With mBJ, we obtain for monoclinic InN5Sc3Y in #8 ((010) plane strained biaxially by +2%) a computed energy gap of 1.61 eV.